DFT results

Task: estimate the PET-OMat-S (machine-learned potential) result for Cu2BaSb2 [P4/nmm].
Answer: formation energy -0.46 eV/atom

Task: estimate the DFT (r2SCAN) result for In2Cu6N [Fm-3m].
Answer: bulk modulus 127 GPa